{"formula": "ordered TaW0.5Mo0.5P2", "sg": "Cm, #8", "case": "neutral missing phosphorus atom (v_P) (next to 1 Mo, 2 Ta and 3 W), 24-atom supercell", "xc": "LAK", "density of states N(E) averaged over approximately E_F ± 0.4 eV [states/eV per atom]": 0.460}
{"formula": "Cs", "sg": "Fm-3m", "case": "(110) surface, 16.1 Å film", "xc": "r2SCAN meta-GGA", "workfunction [eV]": 1.95, "expt.": "Cs (bcc, Im-3m): work function 2.18 eV (single crystal, (110) face)"}